Sr2Ru2BP2 (C2/m, #12)
functional: DFT-r2SCAN
Vzz(Sr): 3.27 ×10²¹ V/m²
EFG asymmetry parameter η at the Sr site: 0.14
unsigned quadrupole coupling constant (QCC) of Sr: 24.2 MHz
highest nuclear quadrupole resonance frequency of strontium: 4.02 MHz
Vzz(Ru): 4.17 ×10²¹ V/m²
EFG asymmetry parameter η at the Ru site: 0.09

CsCa(CO3)F (P-62m)
functional: DFT-r2SCAN
Vzz(Cs): 5.33 ×10²¹ V/m²
EFG asymmetry parameter η at the Cs site: 0.78
unsigned quadrupole coupling constant (QCC) of Cs: 0.442 MHz
highest nuclear quadrupole resonance frequency of cesium: 0.089 MHz
Vzz(Ca): -1.21 ×10²¹ V/m²
EFG asymmetry parameter η at the Ca site: 0.39